Calculated properties

Crystal  Case  Method  Remark  Result
A-lanthanum oxide  pair made of an yttrium-on-lanthanum substitution and interstitial oxygen (Y(La)–O(i)), charge state 0, at the O site with 6 La neighbors at 2.73 Å  r2SCAN meta-GGA  -  ⟨q_Bader⟩ over 2 La atoms at 3.1 Å from the defect centre 2.10 e; O Bader charge (one atom, 3.3 Å from the defect center) -1.39 e; Bader charge of one O atom 3.4 Å from the defect center (lower value of the 2 types at that distance) -1.44 e; O QTAIM charge (single atom, 3.4 Å from the defect centre, higher-valued of 2 site types there) -1.36 e; La Bader charge (one atom, 3.4 Å from the defect center) 2.10 e; La Bader charge (one atom, 3.6 Å from the defect center) 2.10 e
an extra La atom in amorphous WO3  charge +3, mean over cells  r2SCAN meta-GGA  a learned potential made the glass  Bader charge of La in the initial state of the migration 2.34 e; total magnetisation at the starting point of the migration path 0.0 Bohr magnetons; dNN(La) in the initial state of migration 2.33 Å; lattice strain energy of the amorphous network before the migration jump 1.35 eV